Calculated properties

Bi$_6$TeO$_{12}$ (space group R-3) by GW (G0W0 from r2SCAN) -> calculated smallest direct gap 4.07 eV, quasiparticle residue at the top of the valence band 0.77, quasiparticle weight at the conduction band minimum 0.81, calculated band gap including spin-orbit coupling 3.68 eV, calculated smallest direct gap including spin–orbit coupling (SOC) 3.89 eV
AgRe$_2$O$_8$ (space group P-1) by r2SCAN+rVV10 -> per-atom electron population of the occupied Ag(4d) states 9.3, barycentre of the filled part of the Ag 4d band referenced to the valence band edge E$_v$ -2.76 eV, per-atom electron population of the occupied Re(5d) states 3.9, barycentre of the filled part of the Re 5d band referenced to the valence band edge E$_v$ -4.92 eV, per-atom electron population of the occupied O(2p) states 4.7, barycentre of the filled part of the O 2p band referenced to the valence band edge E$_v$ -2.86 eV